First-principles data

## Si(001)-(2×1) with SB steps having rebonded edges and H passivation away from the reaction site, reaction SiHCl3(g) → SiHCl2* + Cl* (dissociative adsorption; SiHCl2 goes to the Ge atom and Cl to the Si atom) at two neighbouring rebonded atoms at a step's foot (bare Si and bare Ge), surface supercell of 4.73 nm²
RPBE//r²SCAN+rVV10 results
remark: r2SCAN+rVV10 missed its lab check on barriers
barrier height referenced to the adsorbed state: 0.10 eV
apparent activation energy (TS relative to the separated reactants): 0.37 eV
ΔE‡_rev: 1.97 eV
effective energy barrier (largest climb from any state to any later state on the path): 0.37 eV

## hydroxylated monoclinic HfO₂(1̄11) surface with terminal and bridging OH densities of 2.3 and 2.3 nm⁻², respectively, reaction O-H* + Ru(EtCp)2 → O-Ru(EtCp)* + EtCpH (first ligand exchange), surface supercell of 1.31 nm²
rev-vdW-DF2//r²SCAN+rVV10 results
remark: r2SCAN+rVV10 missed its lab check on barriers; the reference surface relaxed to a lower form
barrier height referenced to the adsorbed state: 1.83 eV
apparent activation energy (TS relative to the separated reactants): 0.98 eV
energy barrier of the reverse surface reaction, from adsorbed products: 0.29 eV
overall energy barrier including desorption (largest rise from any state to a later one): 2.72 eV

## Cl-covered Si(001)-2×1, strained by +3.0% in its plane, reaction SiCl2(g) + Cl* → SiCl3* (insertion in a surface bond) at a surface Si atom, 2.51 nm² cell
rev-vdW-DF2//r²SCAN+rVV10 results
remark: not checked against measurements
barrier height referenced to the adsorbed state: 0.30 eV
apparent activation energy (TS relative to the separated reactants): 0.06 eV
ΔE‡_rev: 1.54 eV
effective energy barrier (largest climb from any state to any later state on the path): 0.30 eV

## amorphous SiO₂ with a surface OH density of 4.1 nm⁻², etch step (*O)3SiF + H2S(g) → (*O)2SiF(SH) + *OH (H2S breaking the Si-O back bond), Si site with initial bond lengths Si-F 1.58 Å and Si-O 1.60, 1.61, 1.63 Å, breaking the 1.63 Å bond, 1.45 nm² cell
RPBE//r²SCAN+rVV10 results
remark: r2SCAN+rVV10 missed its lab check on barriers; one patch of a glass that a learned potential made; one site of one small amorphous model; the reference surface relaxed to a lower form; the surface is metastable, as it has a lower form
E_act (adsorbed reactants → TS): 1.79 eV
E(TS) − E(separated reactants): 1.87 eV
backward activation energy E_a,b: 2.29 eV
overall reaction barrier, taken as the greatest climb from any state to one after it: 1.87 eV

## α-AlF₃(011̄2) with a single AlF₃ ad-unit, ligand transfer F* + AlH(CH3)2 → H* + AlF(CH3)2, which hands H to the added Al atom (originally bonded to 5 F), cell area 1.92 nm²
rev-vdW-DF2//r²SCAN+rVV10 results
remark: r2SCAN+rVV10 missed its lab check on barriers; a lower path may exist; no saddle was found; the barrier may be largely the molecule's release from another site
E(TS) − E(adsorbed state): 1.94 eV

## clean TiN (100) facet, reaction Mo(PhEt)2 → Mo(PhEt)* + PhEt* (Mo(PhEt)2 = bis(ethylbenzene)molybdenum) at a full inhibitor layer of butanethiol (bound by BuSH → C4H9S* + ½ H2; 5.6 per nm²), supercell area of 1.78 nm²
optB88-vdW//r²SCAN+rVV10 results
remark: not checked against measurements; a structure isn't fully relaxed; from a constrained structure, not a true saddle; its electronic state is in doubt; the inhibitors move aside, over an unknown barrier; the reference layer relaxed to a lower form
surface reaction barrier starting from the adsorbed state: 10.02 eV

## bare Mo(110), reaction C2H3O* → CH3* + CO* at a full inhibitor layer of acetic acid (bound by AcOH → C2H3O* + O* + ½ H2; 3.9 per nm²), 1.54 nm² cell
r²SCAN+rVV10 results
remark: this method missed its lab check on layers' densities and losses
activation barrier: 1.35 eV

## otherwise clean GaN(101̄0) surface, reaction Cl* + H* → HCl(g) (recombinative desorption) at two top atoms that surface each other across a trough (Ga-Cl and N-H), surface supercell of 1.32 nm²
rev-vdW-DF2//r²SCAN+rVV10 results
remark: r2SCAN+rVV10 missed its lab check on barriers; no saddle was found
activation energy: 2.62 eV

## Ge(111) with a monolayer of H (one on each outermost Ge atom), etch step (*Ge)SiI3 + I2(g) → *GeI + SiI4(g) (I2 breaking the last Si-Ge back bond), in-plane cell area of 1.25 nm²
r²SCAN+rVV10 results
remark: this method missed its lab check on barriers; a lower path may exist
E_act (adsorbed reactants → TS): 1.69 eV
E(TS) − E(separated reactants): 1.19 eV
backward activation energy E_a,b (adsorbed products as reference): 2.90 eV
overall energy barrier (largest increase from any state to a subsequent one, including desorption): 1.69 eV

## amorphous Al₂O₃ with 7.2 OH/nm², reaction PhSH → SPh* + H* (by S-H scission; PhSH = benzenethiol), supercell area of 1.11 nm²
ωB97M-V//r²SCAN+rVV10 results
remark: r2SCAN+rVV10 missed its lab check on barriers; one patch of a glass that a learned potential made; the slab has a lower form
surface reaction barrier starting from the adsorbed state: 0.90 eV
apparent barrier (transition state vs. separated reactants): -0.23 eV

## Ge(001)-(2×1) with all other surface sites capped by H, reaction Si2H6(g) → SiH3* + SiH3* (dissociative adsorption; SiH3 goes to the Ge atom and SiH3 to the Sn atom) at the two atoms of one dimer (bare Ge and bare Sn), surface supercell of 2.56 nm²
RPBE//r²SCAN+rVV10 results
remark: r2SCAN+rVV10 missed its lab check on barriers
barrier height referenced to the adsorbed state: 0.62 eV
apparent activation energy (TS relative to the separated reactants): 0.83 eV
ΔE‡_rev: 1.75 eV
effective energy barrier (largest climb from any state to any later state on the path): 0.83 eV

## Cu2O(100) with 5.6 bridging OH per nm² (a model of copper's native oxide), reaction RuCp2 → C10H9Ru* + H* (by C-H scission; RuCp2 = bis(cyclopentadienyl)ruthenium), 1.43 nm² cell
HSE06-D3(BJ)//r²SCAN+rVV10 results
remark: r2SCAN+rVV10 missed its lab check on barriers; a higher saddle may lie on the way
surface reaction barrier starting from the adsorbed state: 1.92 eV
apparent barrier (transition state vs. separated reactants): 0.98 eV

## Ru(0001)-(2×2)-O surface (0.25 ML, hcp sites), reaction RuCp2 → C10H9Ru* + H* (dissociative adsorption), surface supercell of 1.01 nm²
rev-vdW-DF2//r²SCAN+rVV10 results
remark: r2SCAN+rVV10 missed its lab check on barriers
barrier height referenced to the adsorbed state: 0.34 eV
apparent activation energy (TS relative to the separated reactants): -0.51 eV
ΔE‡_rev: 0.12 eV
effective energy barrier (largest climb from any state to any later state on the path): 0.34 eV

## NH₂/NH-terminated β-Si₃N₄(0001) (6.0 and 6.0 nm⁻², respectively), reaction N-SiH3* + N → N-SiH2* + NH (hydrogen abstraction by a radical; following N-H* + SiH3(NiPr2) → N-SiH3* + HNiPr2; the grafted Si is bonded to one NH of the surface), simulation cell of area 1.50 nm²
rev-vdW-DF2//r²SCAN+rVV10 results
remark: not checked against measurements
E_act (adsorbed reactants → TS): 0.24 eV
ΔE‡ relative to separated reactants: 0.09 eV
reverse energy barrier from the product state before desorption: 0.19 eV
overall energy barrier including desorption (largest rise from any state to a subsequent one): 0.29 eV

## Pt(111) + 0.9 O nm⁻² (terrace), etch step *PtO + *O → PtO2(g) (the Pt is an adatom, and takes O from the terrace), cell area 1.07 nm²
RPBE//r²SCAN+rVV10 results
remark: not checked against measurements; its electronic state is in doubt
activation energy: 0.65 eV
transition-state energy relative to the adsorbed products: 0.35 eV
overall barrier including desorption (largest rise from any state to a later one): 1.27 eV

## hydrogenated amorphous silicon (a-Si:H) containing 10% hydrogen (H₁₂Si₁₀₈ supercell), reaction Si-Si + H2O → Si-OH + H-Si of one molecule with one Si-Si bond, for a typical Si–Si bond of 2.34 Å, with 4 Si neighbors on the attacked atom and 4 on the leaving atom, whose other bonds make angles of 106°, 106° and 109° with this bond
PBE0-D3(BJ) on r²SCAN+rVV10 geometries results
remark: barely checked against measurements; a learned potential made the glass; other bonds change too; probably about 0.2 eV too low, to judge by coupled cluster on molecules; the highest of 2 saddles; a higher saddle may lie on the way
transition-state energy above the molecule's lowest state beside the bond: 1.08 eV